Computed values

At the r2SCAN shifted to the HSE06 gap level, AgPdPtF6 (P42nm) shows a refractive index at 589 nm (across c) of 1.13 and a refractive index at 589 nm (along c) of 0.48.